Calculated properties

intermediate in the aqueous oxidation of the Si-Ge bond of SiH-Ge at a corner of a ten-atom cage cut from silicon and capped with H, as on a (111) face, with Si elsewhere (a cluster model of SiGe) by H2O2, 3 further explicit waters, etchant at 1 mol/L, multistep oxidation; at this point: adduct by ωB97M-V/SMD//B3LYP-D4 -> WBI of the Si–Ge bond to the leaving group 0.69, intrinsic atomic orbital partial charge on the central silicon atom 0.38 e, charge of the departing Ge atom in the intrinsic atomic orbital basis -0.12 e, Wiberg bond index of the newly formed Si–O bond 0.35
the intermediate in the aqueous oxidation of the Si-Ge bond of Si(SiH3)2(OH)-GeH3 (a cluster model of SiGe) by HO2⁻, 3 further explicit waters, etchant at 1 mol/L, multistep oxidation; at this point: adduct by ωB97M-V/SMD//B3LYP-D4 -> WBI of the Si–Ge bond to the leaving group 0.62, intrinsic atomic orbital partial charge on the central silicon atom 0.84 e, charge of the departing Ge atom in the intrinsic atomic orbital basis -0.07 e
first transition state in the aqueous cleavage of the Si-Ge bond of Si(GeH3)(OH)2-GeH3 (a cluster model of SiGe) by HF with HCl, 3 further explicit waters, etchant at 1 mol/L, its parts already together, associative path; at this point: Si-F forms and H transfer by ωB97M-V/SMD//B3LYP-D4 -> WBI of the Si–Ge bond to the leaving group 0.90, intrinsic atomic orbital partial charge on the central silicon atom 1.21 e, charge of the departing Ge atom in the intrinsic atomic orbital basis 0.17 e, WBI(Si–F, forming) 0.22
the second transition state in the aqueous cleavage of the Si-Ge bond of SiH2(OH)-Ge(GeH3)3 (a cluster model of SiGe) by OH⁻, 3 further explicit waters, etchant at 1 mol/L, associative path; at this point: Si-Ge breaks by ωB97M-V/SMD//B3LYP-D4 -> WBI of the Si–Ge bond to the leaving group 0.66, intrinsic atomic orbital partial charge on the central silicon atom 1.09 e, charge of the departing Ge atom in the intrinsic atomic orbital basis -0.27 e